Formula	Symmetry	Case	Functional	Remark	Result
zinc-blende SiGe	F-43m	P on Ge's site next to interstitial O, an ordered alloy, charge -1, C2v symmetry, local vibrational mode: the 2nd highest of 8	r2SCAN	-	harmonic wavenumber 575 cm-1; harmonic wavenumber (64-site cell, one k-point) 574 cm-1; harmonic wavenumber (¹⁸O in place of ¹⁶O at the defect's O) 559 cm-1
gas-phase dissociative ionization e⁻ + V(SMe)4 → V(SMe)3⁺ (rearranged) + SMe + 2 e⁻	-	-	ωB97M-V//ωB97X-D3(BJ)	not checked against measurements	thermochemical threshold energy at 0 K 9.79 eV
gaseous GaMe2(hmds)	-	name: (bis(trimethylsilyl)amido)dimethylgallium	ωB97M-V without VV10//ωB97X-D3(BJ)	not checked against measurements	mean static electronic polarizability 26.9 Å³
As2Se3 in the amorphous state	-	reaction Se-Se + HF → Se-F + H-Se of one molecule with one Se-Se bond, at one 2.37 Å bond picked as typical, with the attacked Se bonded to 1 Se and 1 As, and the leaving Se to 1 Se and 1 As at an angle of 90° to the bond, at the transition state	r2SCAN+rVV10	a learned potential made the glass; other bonds change too	imaginary wavenumber with the rest of the glass held still 300 cm-1; distance from the attacked Se to the leaving Se 3.71 Å; distance from the attacked Se to the molecule's F 2.10 Å; distance from the molecule's F to the transferred H 1.39 Å; distance from the leaving Se to the transferred H 1.58 Å
amorphous indium gallium zinc oxide with an atomic ratio of In:Ga:Zn = 3:1:1	-	O atom (bonded to 1 In and 2 Ga; 3.31 Å from the defect) at interstitial H (charge -1; as a hydroxyl; nearest metals Ga at 2.5 Å, In at 2.6 Å, In at 2.6 Å, Ga at 2.6 Å and In at 3.1 Å)	HSE06 on r2SCAN geometries	such values missed their lab check; a learned potential made the glass; metals trap two of the electrons, and in HSE06 such forms are almost never as stable as charge +1	quadrupole coupling C_Q of ¹⁷O 5.16 MHz
fluorinated wurtzite ZnO(10-10) slab, 11.9 F per nm²	-	C atom (bonded to H and 2 O) of intact adsorbed HCOOH, adsorbed at a surface density of 0.75 × 10¹⁴ per cm²	r2SCAN+rVV10	the surface is metastable, as it has a lower form; at best metastable, as a reacted form is lower	bond length C-H 1.09 Å; shortest bond length C-O 1.23 Å; longest bond length C-O 1.29 Å; height above the adsorbate-free surface's top heavy atom 0.9 Å
amorphous In-Zn oxide (In:Zn = 1:2)	-	O atom (bonded to 1 In and 3 Zn; 3.10 Å from the defect) at an O vacancy (charge 0; the missing O was bonded to 1 In and 3 Zn; nearest metals Zn at 1.7 Å, Zn at 1.8 Å, In at 2.2 Å, Zn at 2.7 Å and In at 3.0 Å)	HSE06 on r2SCAN geometries	such values missed their lab check; a learned potential made the glass; it may ionize in a larger cell; includes a lasting rearrangement of the glass	quadrupole coupling C_Q of ¹⁷O 2.68 MHz
the reaction RhCp(CO)2* → RhCp(CO)* + CO* on Rh(100)	-	-	rev-vdW-DF2	this method missed its lab check; an adsorbate's ring lies on the surface, and has nearly left its metal	activation barrier from the adsorbed reactant 0.14 eV
hydroxylated bixbyite In2O3(111), with 3.4 bridging OH per nm²	-	surface In atom (bonded to 5 O; 1.5 Å below the adsorbate-free surface's top heavy atom) beside reacted Hf(NEtMe)4 (turned into C12H33HfN4 (with H from the slab, on O)), coverage 0.56 per nm²	r2SCAN ΔSCF on r2SCAN+rVV10 geometries	its lab check passed, but had no case like this; its calibration, in a metal, may not carry over; other products may be lower; less sure, as electrons probably drifted into a level that the hole pulls down	core-level In 3d5/2 binding energy (from the vacuum level of the adsorbate-free surface, calibrated to one measured line) 448.68 eV
post-reaction complex of the ligand exchange CrO2Cl2 + AlI3 → CrO2ClI + AlClI2 in the gas phase	-	multiplicity: singlet	ωB97M-V//ωB97X-D3(BJ)	not checked against measurements	enthalpy at 298 K relative to the separated reactants -89.3 kJ/mol
the third intermediate in the aqueous oxidation of the Ge-Si bond of Ge(OH)F2-SiH3 (a cluster model of SiGe) by H2O2	-	3 further explicit waters, etchant at 1 mol/L, multistep oxidation; at this point: with the bond broken and nothing in its place	B3LYP-D4/C-PCM	-	Ge-Si distance (bond to the leaving group) 5.146 Å
amorphous In-Zn oxide (In:Zn = 5:1)	-	In atom (bonded to 6 O at 2.07 to 2.51 Å), defect-free, quenched sample 6	r2SCAN with semicore states	such values missed their lab check, which had only other elements; a learned potential made the glass	quadrupole coupling C_Q of ¹¹⁵In -244 MHz
reaction HCl* → Cl* + H* on Ru/Si-terminated CsCl-type RuSi(110) precovered with 3.1 Cl per nm²	-	simulation cell of 0.97 nm² in the surface plane	harmonic transition-state theory on RPBE//rev-vdW-DF2	an adsorbed state may be short-lived; the reactant is unbound in this method, so this means little	log10 of the forward rate constant in s⁻¹ (200 °C) 12.4; log10 of the forward rate constant in s⁻¹ (300 °C) 12.3; log10 of the forward rate constant in s⁻¹ (400 °C) 12.3
V_O defect in amorphous In-Ga-Zn oxide, In/Ga/Zn = 3/2/1	-	174-atom supercell, sample 6	HSE06 (relaxed in HSE06) + transition-state theory with r2SCAN prefactors	a learned potential made the glass; not checked against measurements; corrected for the glass's own relaxation	activation energy of the defect's diffusivity (charge +2, 100 to 400 °C) 1.75 eV; log10 of the diffusivity's Arrhenius prefactor in cm²/s (charge +2, 100 to 400 °C) 1.2
a 5-atom Au cluster on bare InP(110)	-	lowest heaped or upright form	r2SCAN+rVV10	-	shortest Au-Au distance within the cluster 2.60 Å; shortest distance to a surface P atom 2.27 Å; net Bader charge on the cluster -0.91 e; net Hirshfeld spin moment on the cluster 0.2 μB; adhesion energy against the free cluster frozen in this shape (positive if bound) 7.46 eV
Si-O bond breaking by H3PO4(aq) plus H3O⁺(aq) in SiO2 modeled as a Si(OSiH3)2(OH)-OSiH3 cluster	-	1 M pre-complexed etchant, +3 explicit H2O, associative route	ωB97M-V/SMD//B3LYP-D4	this method missed its lab check; in ωB97M-V/SMD it lies below a neighboring minimum, so is no barrier from that side	Gibbs energy of the third transition state relative to the separated reactants (Si-O breaks, 25 °C) 68.9 kJ/mol